r²SCAN predicts that B replacing Ga adjacent to As replacing N in hexagonal GaN (charge +4, C1 symmetry, local vibrational mode: the 3rd highest of 5 found about its light atoms, mostly of atoms other than the defect's B) (remark: further local modes may be missing; may lie within the host's longitudinal optical band) has a mode frequency (harmonic) of 755 cm^-1 and a harmonic vibrational frequency with the defect's ¹¹B replaced by ¹⁰B of 757 cm^-1.
rev-vdW-DF2 gives the reaction W((CH3)3CN)2(N(CH3)2)2* → W(CH3C(CH2)(CH3)N)((CH3)3CN)(N(CH3)2)2* + H* on Si-terminated tetragonal WSi2(112) a q_ads(TS), net Bader charge of -1.40 e.
r²SCAN gives cleavage on the (11-20) plane of MoP in P-6m2 (WC-type structure, cut between atomic planes 1.62 Å apart, with Mo and P outermost on both sides) (remark: r2SCAN probably overstates the clean faces' magnetism) a traction at a rigid opening displacement of 1.4 Å of 18.3 GPa, a traction at a rigid opening displacement of 1.9 Å of 8.91 GPa, a traction at a rigid opening displacement of 2.6 Å of 3.56 GPa and a traction at a rigid opening displacement of 3.6 Å of 0.92 GPa.
r²SCAN gives an In atom (bonded to 5 O; 3.43 Å from the defect) at interstitial H (charge -1; as H on metal; nearest metals In at 1.9 Å, In at 2.7 Å, In at 2.9 Å, In at 3.1 Å and In at 3.2 Å) in In2O3 with an amorphous structure (remark: such values missed their lab check, which had only other elements; a learned potential made the glass; usually not the lowest form at this charge) a ¹¹⁵In quadrupole coupling C_Q (eQV_zz/h) of -158 MHz and a quadrupolar asymmetry parameter ηQ of 0.14.
ωB97M-V/SMD//B3LYP-D4 predicts that the aqueous cleavage of the Al-P bond of AlCl2(H2O)-PH2 (a cluster model of AlP) by HCl (3 further explicit waters, etchant at 1 mol/L, its parts already together, a path on which the metal first binds the new group) (remark: this method missed its lab check; the change with temperature is unreliable; the metal has fewer neighbors than in many solids, so may react far more easily than its film; the metal may hold too few waters; ωB97M-V's barriers on metals are below measured ones) has a Gibbs free energy barrier at 80 °C (largest rise from the reactants or any preceding minimum) of 53.6 kJ/mol and a log10 of the Eyring rate constant per bond (s⁻¹) at 80 °C and 1 M preassociated etchant of 4.9.
PBEsol on r2SCAN+rVV10 geometries predicts that a shorted capacitor of tetragonal (P4mm) KNbO3 (001) between V(001) electrodes (16 cation planes thick, ending in NbO2 below and KO above, bcc V strained to fit the film, abrupt single-domain model, polarized away from the top interface, reached by spontaneous reversal from the opposite polarity) (remark: the same calculation in HSE06 missed its lab check; the electrode is strained by up to 5.8%; sensitive to the k-mesh; carriers spilled into the film in r2SCAN+rVV10, so barriers and fields reflect a pinned band edge, not the interface) has an n-type Schottky barrier with polarisation pointing away from the interface of -0.41 eV, an EC − EF at the interface that the polarisation points towards of -0.26 eV, a hole barrier height for polarization directed away from the interface of 1.96 eV and a hole SBH at the interface on the head side of the polarization vector of 1.81 eV.
RPBE//rev-vdW-DF2 predicts that the decomposition of surface-bound IrF6 to surface-bound IrF5 and F on Ir(211) with 6.4 coadsorbed CH3 per nm² (1.09 nm² cell) (remark: it binds differently on the clean surface) has a transition-state energy relative to that on the clean surface, both referenced to the gas phase of 1.70 eV.
r²SCAN gives substitutional Cl on the O site in amorphous In-Ga-O (In:Ga = 2:1) (at an O site originally bonded to Ga at 1.85 Å, In at 2.17 Å, In at 2.18 Å, Ga at 2.23 Å) (remark: a learned potential made the glass; not checked against measurements; one site in one model) a Fermi level, counted upwards from the conduction band minimum, at which the ion takes two electrons and parts into a neutral O vacancy and a distant ion (charge +1) of 0.70 eV.
PBEsol on r2SCAN geometries gives the recoil ejection of Hf from the surface of reconstructed bare monoclinic HfO2(001) with 0.9 nm⁻² of O sites then each taken by 2 F (kick along the outward normal to the Hf atom, which has 5 Hf-O and 1 Hf-F bonds to the surface and lies 1.20 Å below the highest atom, 1.06 nm² cell at 0 K) (remark: not checked against measurements) an energy to remove a neutral Hf atom to infinity without relaxation of 25.07 eV.
r2SCAN on HSE06 geometries predicts that B on Si's site next to interstitial Ni in diamond cubic Si in Fd-3m (charge 0, spin 1/2, about Cs symmetry, nucleus: Ni with 1 B at 2.10 Å and 7 Si at 2.44 to 2.77 Å, part of the defect and with the most spin) (remark: not checked against measurements; another electronic state than HSE06's) has a ⁶¹Ni quadrupole coupling constant of 6.91 MHz.
transition-state theory with Eckart tunneling on ωB97M-V//ωB97X-D3(BJ) predicts that the gas-phase reaction Mo(CH3O)2Cl3 + CH3OH → Mo(CH3O)3Cl2 + HCl (remark: this method missed its lab check on rates; overstated, as the saddle lies below the reactants) has a log10 of the high-pressure-limit rate constant (cm³ molecule⁻¹ s⁻¹) at 100 °C of -13.3, a log10 of the high-pressure-limit rate constant (cm³ molecule⁻¹ s⁻¹) at 200 °C of -13.7, a log10 of the high-pressure-limit rate constant (cm³ molecule⁻¹ s⁻¹) at 300 °C of -13.8 and a log10 of the high-pressure-limit rate constant (cm³ molecule⁻¹ s⁻¹) at 400 °C of -13.9.
RPBE//rev-vdW-DF2 predicts that the reaction AlH(hfac)* → Al(hfac)* + H* on Cu(111) (hfac: hexafluoroacetylacetonate) (remark: this method puts whole depositions too far uphill) has a ΔrE for separately adsorbed species of -0.25 eV.